Computed values

Task: estimate the PBE0-D3(BJ) on r2SCAN+rVV10 geometries result for one Kr atom in glassy SiO₂ (most stable location in one simulation box, center-to-nearest-atom distance in undisturbed glass: 3.09 Å, shortest contact: Kr···O 3.16 Å) (remark: not checked against measurements; a learned potential made the glass).
Answer: solution energy (from the free gas, negative if bound) -0.23 eV